Computed values

Within r²SCAN, Mg2ZnO3 [Cmc21] is found to have a P$_{sp}$ of 79.1 μC/cm2, a ferroelectric switching barrier (upper bound) of 29.7 meV atom⁻¹, a polar double-well depth (upper bound) of -9.5 meV atom⁻¹, an upper limit on the intrinsic ferroelectric switching field E$_{sw}$ of 15.1 MV/cm and an energy difference ΔE (non-polar reference minus polar structure) of -9.5 meV atom⁻¹. trigonal MgO [P3m1, no. 156] was studied in r²SCAN, where its P$_{sp}$ equals 81.2 μC/cm2, its ferroelectric switching barrier (upper bound) equals 213 meV atom⁻¹, its polar double-well depth (upper bound) equals -129 meV atom⁻¹, its upper limit on the intrinsic ferroelectric switching field E$_{sw}$ equals 78.4 MV/cm and its energy difference ΔE (non-polar reference minus polar structure) equals -129 meV atom⁻¹. orthorhombic CuGaCl$_{4}$ [Pna2$_{1}$, no. 33] was studied in r²SCAN, where its P$_{sp}$ equals 32.4 μC/cm2, its ferroelectric switching barrier (upper bound) equals 96.5 meV atom⁻¹, its polar double-well depth (upper bound) equals 96.5 meV atom⁻¹, its upper limit on the intrinsic ferroelectric switching field E$_{sw}$ equals 32.9 MV/cm and its energy difference ΔE (non-polar reference minus polar structure) equals 96.5 meV atom⁻¹. VO2 [C2/c] was studied in r²SCAN+U, where its P$_{sp}$ equals 0.0 μC/cm2. Within r²SCAN, monoclinic Y$_{4}$MnS$_{7}$ [Cm, no. 8] is found to have a P$_{sp}$ of 26.0 μC/cm2, a ferroelectric switching barrier (upper bound) of 25.5 meV atom⁻¹, a polar double-well depth (upper bound) of 10.3 meV atom⁻¹, an upper limit on the intrinsic ferroelectric switching field E$_{sw}$ of 27.7 MV/cm and an energy difference ΔE (non-polar reference minus polar structure) of 10.3 meV atom⁻¹. ZnIn2SnO6 [R3] was studied in r²SCAN, where its P$_{sp}$ equals 91.9 μC/cm2, its ferroelectric switching barrier (upper bound) equals 144 meV atom⁻¹, its polar double-well depth (upper bound) equals 66.3 meV atom⁻¹, its upper limit on the intrinsic ferroelectric switching field E$_{sw}$ equals 72.1 MV/cm and its energy difference ΔE (non-polar reference minus polar structure) equals 66.3 meV atom⁻¹. orthorhombic Bi$_{2}$SiO$_{5}$ [Cmc2$_{1}$, no. 36] was studied in r²SCAN, where its P$_{sp}$ equals 33.4 μC/cm2, its ferroelectric switching barrier (upper bound) equals 4.1 meV atom⁻¹, its polar double-well depth (upper bound) equals 4.1 meV atom⁻¹, its upper limit on the intrinsic ferroelectric switching field E$_{sw}$ equals 2.2 MV/cm and its energy difference ΔE (non-polar reference minus polar structure) equals 4.1 meV atom⁻¹. Within r²SCAN+U, triclinic Bi$_{2}$FeGaO$_{6}$ [P1, no. 1] is found to have a P$_{sp}$ of 153 μC/cm2, a ferroelectric switching barrier (upper bound) of 112 meV atom⁻¹, a polar double-well depth (upper bound) of 112 meV atom⁻¹, an upper limit on the intrinsic ferroelectric switching field E$_{sw}$ of 24.7 MV/cm and an energy difference ΔE (non-polar reference minus polar structure) of 112 meV atom⁻¹. Bi2ScInO6 [R3] was studied in r²SCAN, where its P$_{sp}$ equals 107 μC/cm2, its ferroelectric switching barrier (upper bound) equals 155 meV atom⁻¹, its polar double-well depth (upper bound) equals 27.9 meV atom⁻¹, its upper limit on the intrinsic ferroelectric switching field E$_{sw}$ equals 56.0 MV/cm and its energy difference ΔE (non-polar reference minus polar structure) equals 27.9 meV atom⁻¹. Within r²SCAN+rVV10, orthorhombic ordered Mg$_{0.5}$Zn$_{0.5}$Se [Pmn2$_{1}$, no. 31] is found to have a P$_{sp}$ of 54.2 μC/cm2, a ferroelectric switching barrier (upper bound) of 119 meV atom⁻¹, a polar double-well depth (upper bound) of 119 meV atom⁻¹, an upper limit on the intrinsic ferroelectric switching field E$_{sw}$ of 29.3 MV/cm and an energy difference ΔE (non-polar reference minus polar structure) of 119 meV atom⁻¹. SrWON2 [Pca21] was studied in r²SCAN, where its P$_{sp}$ equals 88.9 μC/cm2, its ferroelectric switching barrier (upper bound) equals 31.7 meV atom⁻¹, its polar double-well depth (upper bound) equals 31.7 meV atom⁻¹, its upper limit on the intrinsic ferroelectric switching field E$_{sw}$ equals 7.3 MV/cm and its energy difference ΔE (non-polar reference minus polar structure) equals 31.7 meV atom⁻¹. orthorhombic SrMgH$_{4}$ [Cmc2$_{1}$, no. 36] was studied in r²SCAN, where its P$_{sp}$ equals 16.7 μC/cm2, its ferroelectric switching barrier (upper bound) equals 23.5 meV atom⁻¹, its polar double-well depth (upper bound) equals 23.5 meV atom⁻¹, its upper limit on the intrinsic ferroelectric switching field E$_{sw}$ equals 28.0 MV/cm and its energy difference ΔE (non-polar reference minus polar structure) equals 23.5 meV atom⁻¹. Within r²SCAN, trigonal ordered Mg$_{0.2}$Zn$_{0.8}$O [P3m1, no. 156] is found to have a P$_{sp}$ of 82.5 μC/cm2, a ferroelectric switching barrier (upper bound) of 41.3 meV atom⁻¹, a polar double-well depth (upper bound) of 38.7 meV atom⁻¹, an upper limit on the intrinsic ferroelectric switching field E$_{sw}$ of 19.6 MV/cm and an energy difference ΔE (non-polar reference minus polar structure) of 38.7 meV atom⁻¹. Within r²SCAN, HfO2 [Pca21] is found to have a P$_{sp}$ of 52.0 μC/cm2, a ferroelectric switching barrier (upper bound) of 31.1 meV atom⁻¹, a polar double-well depth (upper bound) of 6.2 meV atom⁻¹, an upper limit on the intrinsic ferroelectric switching field E$_{sw}$ of 25.5 MV/cm and an energy difference ΔE (non-polar reference minus polar structure) of 27.4 meV atom⁻¹. Within r²SCAN, BiScO3 [C2/c] is found to have a P$_{sp}$ of 0.0 μC/cm2. Within r²SCAN+U, Ga2AlCrO6 [R3] is found to have a P$_{sp}$ of 96.3 μC/cm2, a ferroelectric switching barrier (upper bound) of 129 meV atom⁻¹, a polar double-well depth (upper bound) of 52.9 meV atom⁻¹, an upper limit on the intrinsic ferroelectric switching field E$_{sw}$ of 66.8 MV/cm and an energy difference ΔE (non-polar reference minus polar structure) of 52.9 meV atom⁻¹. monoclinic Bi$_{14}$Mo$_{5}$O$_{36}$ [C2, no. 5] was studied in r²SCAN, where its P$_{sp}$ equals 39.6 μC/cm2, its ferroelectric switching barrier (upper bound) equals 68.3 meV atom⁻¹, its polar double-well depth (upper bound) equals 68.3 meV atom⁻¹, its upper limit on the intrinsic ferroelectric switching field E$_{sw}$ equals 79.6 MV/cm and its energy difference ΔE (non-polar reference minus polar structure) equals 68.3 meV atom⁻¹. Within r²SCAN+rVV10, orthorhombic ordered Cd$_{0.5}$Zn$_{0.5}$Se [Pmn2$_{1}$, no. 31] is found to have a P$_{sp}$ of 52.8 μC/cm2, a ferroelectric switching barrier (upper bound) of 139 meV atom⁻¹, a polar double-well depth (upper bound) of 139 meV atom⁻¹, an upper limit on the intrinsic ferroelectric switching field E$_{sw}$ of 30.6 MV/cm and an energy difference ΔE (non-polar reference minus polar structure) of 139 meV atom⁻¹. orthorhombic BaCaMgAs$_{2}$ [Cmc2$_{1}$, no. 36] was studied in r²SCAN+rVV10, where its P$_{sp}$ equals 18.8 μC/cm2, its ferroelectric switching barrier (upper bound) equals 47.8 meV atom⁻¹, its polar double-well depth (upper bound) equals 47.8 meV atom⁻¹, its upper limit on the intrinsic ferroelectric switching field E$_{sw}$ equals 23.6 MV/cm and its energy difference ΔE (non-polar reference minus polar structure) equals 47.8 meV atom⁻¹. rhombohedral MnIn$_{2}$GeO$_{6}$ [R3, no. 146] was studied in r²SCAN+U, where its P$_{sp}$ equals 88.7 μC/cm2, its ferroelectric switching barrier (upper bound) equals 98.6 meV atom⁻¹, its polar double-well depth (upper bound) equals 57.4 meV atom⁻¹, its upper limit on the intrinsic ferroelectric switching field E$_{sw}$ equals 51.2 MV/cm and its energy difference ΔE (non-polar reference minus polar structure) equals 57.4 meV atom⁻¹. Within r²SCAN+U, monoclinic Ba$_{4}$CaCu$_{2}$Fe$_{4}$F$_{28}$ [C2, no. 5] is found to have a P$_{sp}$ of 4.7 μC/cm2, a ferroelectric switching barrier (upper bound) of 9.1 meV atom⁻¹, a polar double-well depth (upper bound) of 2.0 meV atom⁻¹, an upper limit on the intrinsic ferroelectric switching field E$_{sw}$ of 92.9 MV/cm and an energy difference ΔE (non-polar reference minus polar structure) of 2.0 meV atom⁻¹. orthorhombic InTiF$_{5}$ [Immm, no. 71] was studied in r²SCAN+U, where its P$_{sp}$ equals 0.0 μC/cm2. monoclinic ZnZrNb$_{2}$O$_{8}$ [P2, no. 3] was studied in r²SCAN, where its P$_{sp}$ equals 7.3 μC/cm2, its ferroelectric switching barrier (upper bound) equals 48.8 meV atom⁻¹, its polar double-well depth (upper bound) equals 48.8 meV atom⁻¹ and its energy difference ΔE (non-polar reference minus polar structure) equals 48.8 meV atom⁻¹. Within r²SCAN+U, UP2O7 [P1, no. 1] is found to have a P$_{sp}$ of 0.0 μC/cm2 and a ferroelectric switching barrier (upper bound) of 8.5 meV atom⁻¹. Within r²SCAN, orthorhombic Li$_{3}$GaGeO$_{5}$ [Pna2$_{1}$, no. 33] is found to have a P$_{sp}$ of 84.5 μC/cm2, a ferroelectric switching barrier (upper bound) of 59.5 meV atom⁻¹, a polar double-well depth (upper bound) of 59.5 meV atom⁻¹, an upper limit on the intrinsic ferroelectric switching field E$_{sw}$ of 27.9 MV/cm and an energy difference ΔE (non-polar reference minus polar structure) of 59.5 meV atom⁻¹. orthorhombic ZnMnO$_{2}$ [Pna2$_{1}$, no. 33] was studied in r²SCAN+U, where its P$_{sp}$ equals 81.3 μC/cm2, its ferroelectric switching barrier (upper bound) equals 39.5 meV atom⁻¹, its polar double-well depth (upper bound) equals 37.4 meV atom⁻¹, its upper limit on the intrinsic ferroelectric switching field E$_{sw}$ equals 18.0 MV/cm and its energy difference ΔE (non-polar reference minus polar structure) equals 37.4 meV atom⁻¹. Na2W2O7 [Cmc21] was studied in r²SCAN, where its P$_{sp}$ equals 23.3 μC/cm2, its ferroelectric switching barrier (upper bound) equals 5.9 meV atom⁻¹, its polar double-well depth (upper bound) equals 5.9 meV atom⁻¹, its upper limit on the intrinsic ferroelectric switching field E$_{sw}$ equals 5.0 MV/cm and its energy difference ΔE (non-polar reference minus polar structure) equals 5.9 meV atom⁻¹. Within r²SCAN, hexagonal Ga$_{2}$S$_{3}$ [P6$_{1}$22, no. 178] is found to have a P$_{sp}$ of 0.0 μC/cm2. BaCa(CO3)2 [P21/m] was studied in r²SCAN, where its P$_{sp}$ equals 0.0 μC/cm2. Within r²SCAN+rVV10, orthorhombic Sb$_{2}$S$_{3}$ is found to have a P$_{sp}$ of 0.0 μC/cm2. Mg2GaSbO6 [R3] was studied in r²SCAN, where its P$_{sp}$ equals 74.8 μC/cm2, its ferroelectric switching barrier (upper bound) equals 92.8 meV atom⁻¹, its polar double-well depth (upper bound) equals 49.7 meV atom⁻¹, its upper limit on the intrinsic ferroelectric switching field E$_{sw}$ equals 67.5 MV/cm and its energy difference ΔE (non-polar reference minus polar structure) equals 49.7 meV atom⁻¹. monoclinic K$_{6}$Ge$_{2}$O$_{7}$ [P2$_{1}$/c, no. 14] was studied in r²SCAN, where its P$_{sp}$ equals 0.0 μC/cm2.